Simulation summary

## Na3Tl3VCl8 (space group R-3m)
r2SCAN+U+rVV10 results
effective mass of holes in the a–b plane: 9.6 mₑ
effective mass of holes in the c direction: 4.3 mₑ

## SrFeBP2O8(OH)2 (space group C2/c)
r2SCAN+U results
effective hole mass 7° away from the [10−1] direction: 4.5 mₑ
hole effective mass along [101]: 7.9 mₑ
effective hole mass parallel to b: 10 mₑ

## KNpSnBr6 (space group P-31c)
r2SCAN+rVV10 results
effective mass of holes in the c direction: 50 mₑ

## LaAlUO6 (space group P-31c)
r2SCAN meta-GGA results
effective mass of holes in the a–b plane: 2.5 mₑ
effective mass of holes in the c direction: 1.9 mₑ

## K5In3F14 (space group P4/mnc)
r2SCAN meta-GGA results
effective mass of holes in the c direction: 4.6 mₑ

## RbKSe5 (space group Cm)
r2SCAN+rVV10 results
effective hole mass parallel to b: 0.29 mₑ
hole effective mass at 12 degrees from the crystallographic c direction: 0.50 mₑ
m* of holes at 12° from the normal to (100): 1.6 mₑ

## Ba6Mn5O15 (space group R32)
r2SCAN+U results
effective mass of holes in the c direction: 17 mₑ

## CaLu2O4 (space group Pnma)
r2SCAN meta-GGA results
effective mass of holes in the a direction: 1.7 mₑ
effective mass of holes in the c direction: 3.5 mₑ
effective hole mass parallel to b: 4.4 mₑ

## C12H16N2O2S (space group P-1)
r2SCAN+rVV10 results
effective hole mass 7° away from the [10−1] direction: 1.3 mₑ
effective mass of holes at 9° to the b-axis: 9.9 mₑ
effective hole mass 23° away from the [111] direction: 29 mₑ

## CuInSnSe4 (space group I-4)
r2SCAN+rVV10 results
effective mass of holes in the a–b plane: 0.69 mₑ
effective mass of holes in the c direction: 0.97 mₑ

## Ba2ZnF6 (space group P21/c)
r2SCAN meta-GGA results
effective hole mass parallel to b: 28 mₑ
hole effective mass at 12 degrees from the crystallographic c direction: 31 mₑ

## La3Ta2N5S2 (space group I4/mmm)
r2SCAN meta-GGA results
effective mass of holes in the a–b plane: 0.74 mₑ

## Na2CaNpBr8 (space group P2/m)
r2SCAN+rVV10 results
effective hole mass 13° away from the [10−1] direction: 3.2 mₑ
effective hole mass 17° away from the [101] direction: 9.3 mₑ
effective hole mass parallel to b: 12 mₑ

## K2BaSiTe4 (space group I-42m)
r2SCAN+rVV10 results
effective mass of holes in the a–b plane: 0.70 mₑ
effective mass of holes in the c direction: 1.7 mₑ

## C4H4CuO6 (space group P21212)
r2SCAN+rVV10 results
effective hole mass parallel to b: 5.4 mₑ
effective mass of holes in the a direction: 7.5 mₑ
effective mass of holes in the c direction: 25 mₑ

## C32H26O8 (space group P-1)
r2SCAN+rVV10 results
effective hole mass parallel to b: 4.4 mₑ
effective hole mass 21° away from the [10−1] direction: 34 mₑ